compound  symmetry  system  theory  remark  result
Zn2Sb2O7  C2/c  -  r2SCAN meta-GGA  -  average volume per atom 14.2 A^3/atom
orthorhombic Zr3N4  -  -  derived from a search for surface states (r2SCAN)  may differ on a face or cut of like energy  bulk bandgap retention at the surface with a semilocal functional 100 %
RbYP2O7  P21/c  (110) facet  r2SCAN meta-GGA  -  ionization energy 6.39 eV
BaPb3O4  P-3m1  -  r2SCAN+rVV10  -  bulk modulus B 30 GPa
BaAu2O4  I41/a  -  HSE06 hybrid DFT  -  HSE06 minimum same-k energy spacing from the lowest conduction band to the next near the conduction band minimum (up to 5 eV) 0.35 eV
Cu15Mg8Ge8NbTe32  I-4  -  HSE06 hybrid DFT  -  theoretical energy band gap 0.00 eV
CsCl-type YAu  -  (211) facet  r2SCAN meta-GGA  -  surface energy σ 1.11 J/m2
Co2Si3  P-3m1  (0001) facet  RPBE  -  DFT-RPBE adsorption energy E_ads of H -0.39 eV; RPBE adsorption energy of CO -0.89 eV; RPBE adsorption energy difference ΔE_H − ΔE_CO 0.50 eV
Gd(SO4)F  P21/c  -  r2SCAN meta-GGA  -  enthalpy of formation -2.68 eV/atom
TbCu4Al8  I4/mmm  -  r2SCAN meta-GGA  -  mass density 5.37 g/cm^3; energy above the convex hull of competing phases -8 meV atom⁻¹; electronic density of states at the Fermi level N(E_F) 0.25 per eV per atom
LaOs4Ge6  I-42m  -  r2SCAN meta-GGA  -  mass density 11.17 g/cm^3; energy above the convex hull of competing phases 27 meV atom⁻¹; cohesive energy E_c 5.68 eV/atom; electronic density of states at the Fermi level N(E_F) 0.52 per eV per atom
ZnAl2GeN4  Pmn21  -  HSE06 hybrid DFT  -  theoretical minimum direct energy gap 4.40 eV